Calculated properties

## SnSi3CGe3 in #160, In replacing Sn (InSn), 1-in-4 replacement
r2SCAN+SOC results
density of states within about 0.4 eV of the Fermi energy: 0.110 states/eV per atom

## Ca3InNSb2 in #71, Si replacing Sb (SiSb), 1-in-10 replacement
r2SCAN+SOC results
density of states within about 0.4 eV of the Fermi energy: 0.252 states/eV per atom

## Pt5Pd2Zn in #12, neutral vacancy on the Pt sublattice (VPt) (next to 4 Pd, 6 Pt and 2 Zn), periodic cell with 32 atoms
AM05 results
density of states within about 0.4 eV of the Fermi energy: 1.047 states/eV per atom

## RhAgP2O8 in #2
r2SCAN results
remark: doubtful
density of states within about 0.4 eV of the Fermi energy: 0.335 states/eV per atom
spin polarization around the Fermi energy: -21.70 %

## TiTe3 in #11
HSE06+D3(BJ) results
density of states within about 0.4 eV of the Fermi energy: 0.255 states/eV per atom

## La3CoGa3Ge2 in #157, neutral vacancy on the Ge sublattice (VGe), periodic cell with 27 atoms
HSE06 results
density of states within about 0.4 eV of the Fermi energy: 0.377 states/eV per atom
spin polarization around the Fermi energy: 6.62 %
total spin magnetic moment of the cell: 4.171 μ_B
maximum local spin moment: 1.722 μ_B

## Li2UN2 in P-3m1, C substituting for N, 1 in 18
PBEsol+D4 results
density of states within about 0.4 eV of the Fermi energy: 0.830 states/eV per atom
spin polarization around the Fermi energy: 52.62 %
total spin magnetic moment of the cell: 14.69 μ_B
maximum local spin moment: 1.274 μ_B

## TiV2Mn in #71, neutral vanadium antisite on the Mn site, periodic cell with 36 atoms
r2SCAN+rVV10 results
density of states within about 0.4 eV of the Fermi energy: 1.020 states/eV per atom